First-principles data

Within r²SCAN, an O atom (bonded to 3 In and 1 Zn; 3.54 Å from the defect) at an O vacancy (charge 0; the missing O was bonded to 2 In and 1 Ga; nearest metals Ga at 1.6 Å, In at 1.8 Å, In at 2.4 Å, Ga at 3.3 Å and Zn at 3.4 Å) in non-crystalline InGaZnO4 formed by cooling at 3 kelvin per picosecond (remark: such values missed their lab check; a learned potential made the glass) is found to have a quadrupole coupling C_Q of ¹⁷O of -2.52 MHz and a field-gradient asymmetry η of 0.78.